Calculated properties

CdHg2Zn2S5 in R3m
functional: PBEsol
frequency of the lowest Γ-point optical mode (negative values denote imaginary frequencies): 20.86 cm^-1

orthorhombic PtZn7Cd in Fmm2
functional: PBEsol
theoretical VBM–CBM gap: 0.00 eV

trigonal In3Ga3Sb2As4 in P3m1
functional: PBEsol
remark: without LO-TO splitting
highest-frequency Γ mode without LO–TO splitting: 249 cm^-1

orthorhombic GaAl6P2As5 in Imm2
functional: PET-OMAD-S (machine-learned potential)
compression modulus: 71 GPa